Calculated properties

1. H⁺ dissociation from C9H8NO⁺ (the conjugate acid of C9H7NO) in aqueous medium, ligand, in any protonation state: 8-hydroxyquinolinate: ωB97M-V/SMD//B3LYP-D4 with 12 explicit outer waters (remark: the method's mean absolute error on like measurements is 1.1 log units) pKa at 25 °C 6.0, standard Gibbs energy of reaction at 25 °C 34.3 kJ/mol
2. gas-phase dissociation Nb(O)Me3 → Nb(O)Me2 + CH3: B2GP-PLYP-D3(BJ)//ωB97X-D3(BJ) (remark: not checked against measurements) bond dissociation energy at 0 K 3.09 eV
3. reaction AlCpCl* → AlCl* + (Cp)* on Al/Ni-terminated NiAl(110): rev-vdW-DF2 Al-C distance in the transition state (breaking bond) 3.23 Å, magnitude of the transition state's imaginary frequency (rigid slab) 87 cm-1, net Bader charge on the adsorbate in the transition state -0.12 e, zero-point correction to the forward barrier -0.05 eV
4. amorphous Si3N4 with surface densities of 4.3 NH2 and 4.3 NH per nm², tricarbonyl(cycloheptatriene)molybdenum adsorbed on a full inhibitor layer of acetylacetone (enol) (bound by Hacac + NH2* → C5H7O2* + NH3; 3.4 per nm²), 1.16 nm² cell: r2SCAN+rVV10 (remark: one patch of a glass that a learned potential made; the slab has a lower form) shortest distance from the molecule's H to an inhibitor's O 2.35 Å, height of the precursor's Mo above the undisturbed layer's top heavy atom 2.5 Å, net Bader charge of the adsorbed molecule -0.02 e
5. silicon-I, arsenic interstitial defect, charge 0, spin 1/2, about Cs symmetry, nucleus: Si with 4 Si at 2.36 Å, 5.29 Å from the atom with the most spin, mean of 2 alike: HSE (remark: the isotropic part lacks core polarization) isotropic ²⁹Si hyperfine coupling a -14.9 MHz, axial ²⁹Si hyperfine coupling b (A∥ = a + 2b) -1.02 MHz
6. anatase (titania), nitrogen dopant on an oxygen site, charge 0, spin 1/2, about C2v symmetry, nucleus: O with 3 Ti at 1.92 to 2.00 Å, 4.07 Å from the atom with the most spin: HSE (remark: this charge is never the stable one) isotropic ¹⁷O hyperfine coupling a 1.53 MHz, axial ¹⁷O hyperfine coupling b (A∥ = a + 2b) -0.09 MHz, quadrupole coupling eQVzz/h of ¹⁷O -1.32 MHz, field-gradient asymmetry η 0.61, net spin on the atom (in its Voronoi cell) -0.002 electrons, net p spin on the atom (in its PAW sphere) -0.001 electrons
7. initially unpassivated cubic TaN(100) with chlorine adsorbed to an areal density of 20.8 atoms/nm², reaction 1/2 Cl2(g) → Cl(surface), 0.77 nm² cell: r2SCAN+rVV10 (remark: not checked against measurements; a rebuilt layer, which a real surface needn't reach; r2SCAN+rVV10's magnetism here may be an artefact; the slab may be too thin; the starting surface has a lower form) mean reaction energy (from zero up to this coverage) -2.32 eV, mean reaction energy (from 15.6 per nm² up to this coverage) -2.05 eV
8. free-standing pristine monolayer 1T-HfSe2: r2SCAN+rVV10 highest filled level relative to the vacuum -5.88 eV, lowest empty level relative to the vacuum -4.96 eV
9. α-cristobalite SiO2(101) slab with single (Q3) silanols at a coverage of 4.9 nm⁻², surface O atom (bonded to H and Si, and to Hf of the adsorbate; level with the adsorbate-free surface's top heavy atom) beside the adsorbed product of the step Hf-O-H* + LaCp3 → Hf-O-La(C5H5)2* + CpH (earlier: HfCl4 binds at O-H and loses Cl as HCl, then H2O replaces the grafted group's Cl with OH, releasing HCl (three times)), coverage 0.61 per nm²: r2SCAN on r2SCAN+rVV10 geometries (remark: the product may have lower forms) Bader charge of O (ground state) -1.47 e, Bader charge of O (with the core hole, counting its charge) -0.91 e
10. Hf(NEtMe)4 adsorbed on hydroxylated bixbyite Y2O3(111), with 3.1 bridging OH per nm², coverage 0.52 per nm², intact: r2SCAN+rVV10 (remark: at best metastable, as a reacted form is lower in r2SCAN+rVV10; a bond of the surface opens) shortest bond from adsorbate N to surface Y 2.64 Å, shortest bond from adsorbate Hf to surface O 2.12 Å, shortest hydrogen bond (O-H···N, from the surface's H to the acceptor) 1.93 Å, largest change in Hf-N bond length on adsorption 0.141 Å, largest change in C-N bond length on adsorption 0.020 Å, largest change in C-H bond length on adsorption -0.016 Å
11. gas-phase reaction AlH2(N(CH3)2) → AlH2 + N(CH3)2: ωB97M-V//PBE0-D3(BJ) (remark: not checked against measurements) reaction enthalpy at 298 K 405.1 kJ/mol
12. wurtzite AlN co-doped with 12.5% Mg and 12.5% Zr on the cation sublattice, with the dopants filling adjacent basal planes one after another, stress-free, Al36Mg6Zr6N48 cell: r2SCAN+rVV10 longitudinal sound speed along c at open circuit 9.67 km/s